tetragonal CsPtGe3 (space group I4mm) was studied in r2SCAN+rVV10, where its density equals 8.03 g/cm³, its energy above competing phases equals 174 meV/atom, its cohesive energy equals 3.98 eV/atom and its states at Fermi level equals 0.49 per eV per atom.
cubic Li5Pd8Pb3 (space group Pm-3m) was studied in r2SCAN+rVV10, where its density equals 10.12 g/cm³, its energy above competing phases equals -7 meV/atom, its cohesive energy equals 3.73 eV/atom and its states at Fermi level equals 0.41 per eV per atom.